crystal, symmetry, case, theory, remark, result
gaseous SiH3(NsBu2), -, -, PBE0-D3(BJ), -, shortest Si-H bond in the coordination sphere of the central atom 1.486 Å; max. Si-H bond length (central atom to ligand) 1.496 Å; Si-N bond length (central atom to ligand) 1.716 Å; intrinsic atomic orbital charge on the central Si 0.76 e; Q_Bader of the central Si 2.83 e
(011) twin in C54-TiSi2, -, "cell axes named in order of increasing length, a, b, c", DFT-r2SCAN, -, shortest Si–Si interatomic distance 2.31 Å; minimum Si-Ti internuclear distance 2.48 Å; shortest Ti–Ti interatomic distance 3.18 Å
gas-phase reaction MoOF4 + SiH(OSiH3)3 → MoH(O)F3 + SiF(OSiH3)3, -, second reactant: a molecular model of a hydride; surface modeled: silica, transition-state theory with Eckart tunneling on PW6B95-D3(BJ)//ωB97X-D3(BJ) (ωB97X-V for some structures), "not checked against measurements; part of the path wasn't followed, so the barrier may be higher", log10 of the bimolecular rate constant in cm³/(molecule·s) at 100 °C (high-pressure limit) -23.5; log10 of the bimolecular rate constant in cm³/(molecule·s) at 200 °C (high-pressure limit) -21.8; log10 of the bimolecular rate constant in cm³/(molecule·s) at 300 °C (high-pressure limit) -20.6; log10 of the bimolecular rate constant in cm³/(molecule·s) at 400 °C (high-pressure limit) -19.8
bare amorphous InGaZnO4, -, "surface O atom (bonded to Ga, and to Si of the adsorbate; 0.3 Å above the adsorbate-free surface's top heavy atom) beside reacted SiH(NMe2)3 (split into C6H18N3Si (on O and Zn) and H (on Ga)), coverage 0.86 per nm²", PBEsol ΔSCF on r2SCAN+rVV10 geometries, "its lab check passed, but had no case like this; one small patch, and a learned potential made the glass; other products may be lower", "O 1s BE (vs. E_vac of the adsorbate-free surface, one-point calibration to experiment) 536.94 eV; EB(O 1s) − EB(substrate O 1s) 0.85 eV"
β-Si3N4(0001) terminated with 6.0 NH2/nm² and 6.0 NH/nm², -, "etch step (*N)2(*NH)Si(NH2) + H2O(g) → (*N)2Si(NH2)(OH)···*NH2 (H2O adding across the Si-N back bond (to *NH)), simulation cell with a 1.50 nm² cross-section parallel to the surface", transition-state theory on ωB97M-V//r2SCAN+rVV10, r2SCAN+rVV10 missed its lab check on barriers, "log10 of the reaction rate per free site (s⁻¹) from the gas at 1 Torr and 25 °C -25.4; log10 of the reaction rate per free site (s⁻¹) from the gas at 1 Torr and 250 °C -13.8; log10 of the reaction rate per free site (s⁻¹) from the gas at 1 Torr and 600 °C -7.5; log10 of the surface reaction rate constant in s⁻¹ at 25 °C, from the adsorbed state -20.8; log10 of the surface reaction rate constant in s⁻¹ at 250 °C, from the adsorbed state -6.8; log10 of the surface reaction rate constant in s⁻¹ at 600 °C, from the adsorbed state 0.6"
β-Ga2O3, -, "nitrogen substitutional on oxygen neighboring a carbon substitutional on oxygen, lowest-energy structure taken separately for each charge", DD-r2SCAN, not checked against measurements, "lowest principal elastic dipole moment at charge -1 and EF = Ev (positive sign: defect expands the lattice) -5.0 eV; intermediate principal value of the elastic dipole tensor (positive = expansive) for charge state -1, Fermi level at the VBM 11.0 eV; highest principal component of the elastic dipole tensor, P_max (charge state -1, Fermi level at the valence band maximum, positive for expansion of the host) 13.9 eV"
one hydrogen atom introduced into the amorphous Pd78Cu6Si16 structure, -, "single-cell value without ZPE, topmost saddle of the optimal percolation path, neighbors Pd (1.66 Å), Pd (1.72 Å), Pd (1.74 Å)", DFT-r2SCAN, this method missed its lab check on diffusion barriers; for H in metallic glasses such barriers are mostly above the measured ones; a learned potential made the glass, activation energy for permeation per atom relative to H2 gas 0.10 eV; diffusion barrier 0.38 eV
"trimethylsilylated α-cristobalite SiO2(101) (2.4 OSiMe3/nm², 2.4 OH/nm²)", -, "surface C atom (bonded to 3 H, and to O of the adsorbate; 1.3 Å below the adsorbate-free surface's top heavy atom) beside reacted RuO4 (turned into CH3O4Ru (with CH3 from the slab, on Si)), coverage 0.61 × 10¹⁴ cm⁻²", PBEsol ΔSCF on r2SCAN+rVV10 geometries, "its lab check passed, but had no case like this; one of several forms of this termination; other products may be lower", "C 1s BE (vs. E_vac of the adsorbate-free surface, one-point calibration to experiment) 291.09 eV"
interstitial H in amorphous In-Ga-Zn oxide (In:Ga:Zn = 1:3:6), -, "154-atom sample no. 7, Fermi level at the conduction band minimum, against ½H2", HSE06 (relaxed in HSE06), "a learned potential made the glass; the activation energy is too high, to judge by measurements", "E_form,min + E_mig (long-range), charge +1 0.65 eV"
wurtzite CdS, P63mc, "oxygen interstitial, at the chemical-potential limit giving the lowest formation energy, Δμ(O) = -1.98 eV (elemental reference)", r2SCAN+rVV10 with HSE06 band edges, a lower state may be missing; the defect may not keep this charge in a larger cell; not checked against measurements, defect formation energy at the valence band maximum (q = +2) 2.02 eV
SiHCl2 on the (111) surface of molybdenum, -, -, r2SCAN+rVV10//rev-vdW-DF2, "the same calculation in rev-vdW-DF2 missed its lab check; some starts fell apart, so it may be short-lived", "formation energy relative to HCl(g), SiH4(g) and H2(g) -4.21 eV"
amorphous phase of In-Ga-Zn-O with 5:1:6 cation stoichiometry, -, "O atom (bonded to 1 In and 3 Zn; 3.01 Å from the defect) at an O vacancy holding one H (charge -1; as H on metal; the missing O was bonded to 1 In, 1 Ga and 1 Zn; nearest metals Ga at 1.6 Å, In at 2.2 Å, Zn at 2.9 Å, In at 3.3 Å and In at 3.5 Å)", DFT-r2SCAN, "such values missed their lab check; a learned potential made the glass; it may ionize in a larger cell; metals trap two of the electrons, and in HSE06 such forms are almost never as stable as charge +1", C_Q(¹⁷O) 1.45 MHz; asymmetry parameter η of the electric field gradient tensor 0.70
InAs (space group F-43m) doped with 6.6×10²⁰ cm⁻³ Se occupying 3.7% of the As sublattice, -, "periodic dopant array, charge state q = 0, cell fixed to the undoped r2SCAN+rVV10 lattice, no SOC", LAK on r2SCAN geometries, not checked against measurements, Fermi energy measured from the bottom of the conduction band for rigid filling of the undoped host bands with as many electrons 1.214 eV; rigid-band density of states at the Fermi level of the undoped host at the same electron concentration 3.6e+21 per eV per cm³
Ge–Si bond oxidation in Ge(SiH3)2F-SiH3 (SiGe model cluster) by aqueous HO2⁻, -, "3 extra explicit H2O, [etchant] = 1 M, multistep oxidation, not the lowest path found", r2SCAN-D4/SMD//B3LYP-D4, "this method missed its lab check; rough, as a constrained structure stands in for a saddle; ωB97M-V's barriers for Ge and SiGe are far above those from measured etch rates", ΔG‡ at 25 °C (maximum rise in G from the reactants or any prior minimum) 26.3 kJ/mol
the second transition state in the aqueous oxidation of the Si-Si bond of Si(OH)3-SiH3 (a cluster model of silicon) by HO2⁻, -, "3 further explicit waters, etchant at 1 mol/L, multistep oxidation; at this point: Si-O forms, Si-Si breaks, O-O breaks and H transfer", B3LYP-D4/C-PCM, -, r(Si–Si_leaving) 2.498 Å; unsigned wavenumber of the imaginary mode 400 cm⁻¹
"clean, unfunctionalized surface of amorphous HfO2", -, "reaction SiMe3(NMe2) → SiMe3* + NMe2* (SiMe3(NMe2) = (dimethylamino)trimethylsilane), cell footprint 1.19 nm²", r2SCAN+rVV10, not checked against measurements; one patch of a glass that a learned potential made, "energy of the adsorbed products relative to the separated reactants, with surface annealing -2.64 eV"
O vacancy near the amorphous SiO2/amorphous InGaZnO4 interface, -, "5.4 Å deep in a-InGaZnO4 from interface 1, bonded to 2 Ga, 1 In and 1 Zn, for EF at the valence band edge of a-InGaZnO4 and O2 molecules as the reservoir", DFT-r2SCAN, one site in one model; not converged with the cell's size; a lower structure may be missing; not checked against measurements, formation energy for a defect charge of +2 -0.09 eV
"AlN(0001) with every outermost Al atom capped, 75% by NH2 and 25% by NH3", -, "bis(acetylacetonato)dicarbonylruthenium adsorbed, cell footprint 1.00 nm²", transition-state theory on ωB97M-V//r2SCAN+rVV10, not checked against measurements; crowded by its periodic images; the polar slab has an unscreened field, "Arrhenius parameter Ea of molecular desorption at 250 °C 0.72 eV; 150 °C rate constant for desorption as the intact molecule, as log10(k/s⁻¹) 10.6; 250 °C rate constant for desorption as the intact molecule, as log10(k/s⁻¹) 12.3"
O on Sb's site in free-standing monolayer antimonene (buckled honeycomb), -, -, r2SCAN+rVV10, such values missed their lab check, (+1/0) charge transition level above the VBM -0.14 eV; (+1/0) charge transition level below the CBM 1.64 eV; ε(+1/0) vs. vacuum -5.21 eV; (0/-1) charge transition level above the VBM 1.13 eV; (0/-1) charge transition level below the CBM 0.37 eV; ε(0/-1) vs. vacuum -3.94 eV
otherwise clean Si0.5Ge0.5(001)-2×1 with its in-plane lattice constant fixed to that of Si (strain −2.0%), -, "reaction PH2* → PH* + H* (decomposition of an adsorbed fragment; the group's H moves to a surface Si atom that is two bonds from its site, and its P atom bonds to a surface Ge atom that is two bonds from its site) at the two atoms of one dimer (Si-PH2 and Si-H), cell cross-section 2.36 nm² parallel to the surface", RPBE//r2SCAN+rVV10, not checked against measurements; one random arrangement of the alloy; the reference surface relaxed to a lower form, ΔE to the best-site product found 0.02 eV
vapor-phase conversion of TaF5 and SiCl4 into TaClF4 and SiCl3F by exchange of ligands, -, -, ωB97M-V//ωB97X-D3(BJ), not checked against measurements, reaction enthalpy ΔHr (298 K) -19.7 kJ/mol; Gibbs free energy of the products relative to the reactants at 100 °C and 1 bar -26.8 kJ/mol; Gibbs free energy of the products relative to the reactants at 200 °C and 1 bar -28.6 kJ/mol; Gibbs free energy of the products relative to the reactants at 300 °C and 1 bar -30.4 kJ/mol; Gibbs free energy of the products relative to the reactants at 400 °C and 1 bar -32.2 kJ/mol
Co, Fm-3m, Ir on Co's site, DFT-PBEsol, -, local moment of the impurity atom 0.5 Bohr magnetons; ΔM_tot (defective minus pristine cell) -1.1 Bohr magnetons
"O-covered Pt(111) at a coverage of 11.2 O atoms/nm², starting from the clean surface", -, "removal of one surface atom as PtO2(g), simulation cell with a 0.80 nm² cross-section parallel to the surface", rev-vdW-DF2//r2SCAN+rVV10, "not checked against measurements; a rebuilt layer, which a real surface needn't reach; an upper bound", "energy cost of removal at the easiest site found, with any ligands abstracted from the surface 2.94 eV"
"O-covered Ru(0001) at a coverage of 15.9 O atoms/nm², starting from the clean surface", -, "reaction O(g) → O(surface), simulation cell with a 0.76 nm² cross-section parallel to the surface", rev-vdW-DF2//r2SCAN+rVV10, r2SCAN+rVV10 missed its lab check, "integral reaction energy at this coverage, averaged from zero coverage -5.40 eV"
3C-SiC, -, "molybdenum substitutional on silicon, neutral charge state, spin magnetic moment 2 μB", PBEsol (partly with r2SCAN force constants) + T-matrix and Boltzmann transport, "the same calculation in r2SCAN missed its lab check; leaves out scattering by the defect's spin or reorientation; may not be converged in the phonon mesh; from a small supercell, whose images affect the defect strongly", "kL (300 K, defect conc. 1e17 cm⁻³) 478 W/m-K; κL at room temperature with 1 × 10¹⁸ defects/cm³ 451 W/m-K; 300 K lattice thermal conductivity at a defect density of 1E19 cm-3 364 W/m-K; phononic thermal conductivity at room temperature with 1 × 10²⁰ defects per cubic centimeter 199 W/m-K"
bare Ir(111), -, "reaction Me* → CH2* + H* (ligand's decomposition on a metal; following CH4 → Me* + H), 1.02 nm² cell", RPBE//r2SCAN+rVV10, -, reaction barrier 0.50 eV; activation energy of the reverse reaction 0.31 eV
gas-phase reaction AlH2(SMe) → AlH + MeSH, -, -, r2SCAN-D4//PBE0-D3(BJ), not checked against measurements; the saddle lies below the separated products; the program warned about an electronic state, one-step enthalpy of the transition state relative to the reactants at 298 K 243.3 kJ/mol
Ta(CH3OH)(CH3O)2N adsorbed on (10-11)-oriented ε-TaN terminated by nitrogen atoms, -, -, rev-vdW-DF2, -, minimum bond length from adsorbed-species tantalum to surface nitrogen 2.07 Å; minimum Ta-Ta bond length between adsorbate and surface 2.75 Å; minimum bond length from adsorbed-species oxygen to surface tantalum 2.10 Å; minimum bond length from adsorbed-species nitrogen to surface tantalum 2.03 Å; maximum Ta-O bond length within the adsorbate 2.28 Å; maximum C-O bond length within the adsorbate 1.45 Å
gas-phase ion-pair formation e⁻ + Sr(C5Me5) → Sr⁺ + C5Me5⁻ + e⁻, -, -, B2GP-PLYP-D3(BJ)//ωB97X-D3(BJ), not checked against measurements, thermochemical onset at 0 K 7.05 eV
polar orthorhombic (Pca21) ZrO2 with Ca on 3.12% of the cation sites and Nb on 6.25% of the cation sites, -, "relaxed lattice parameters and positions (zero stress), one Zr29Nb2CaO64 SQS, no configurational averaging", r2SCAN+rVV10, -, one third of the trace of the static dielectric tensor at fixed strain 25.9; static dielectric constant along the long a axis at fixed strain 22.2; static relative permittivity εr along the b axis at constant strain 28.2; static k value along the polar c axis at fixed strain 27.4
Al3 Hf1, I4/mmm, "native aluminum interstitial, Al-Al dumbbell on the Al site, approximately along ⟨001⟩, D0_22 structure", RPBE + dilute-defect thermodynamics, not checked against measurements, "E_f^eff (300 °C, stoichiometric) 0.98 eV; E_f^eff (300 °C, 0.2 at.% excess Al) 0.49 eV; E_f^eff (300 °C, 0.2 at.% excess Hf) 1.22 eV"
amorphous phase of In-Ga-Zn-O with 10:1:1 cation stoichiometry, -, "O atom (bonded to 2 In and 1 Ga; 2.82 Å from the defect) at an O vacancy holding two H (charge +2; as one H on metal and a hydroxyl; the missing O was bonded to 3 In; nearest metals In at 1.8 Å, In at 2.3 Å, In at 2.3 Å, In at 3.2 Å and In at 3.6 Å)", DFT-r2SCAN, such values missed their lab check; a learned potential made the glass, C_Q(¹⁷O) 3.28 MHz; asymmetry parameter η of the electric field gradient tensor 0.79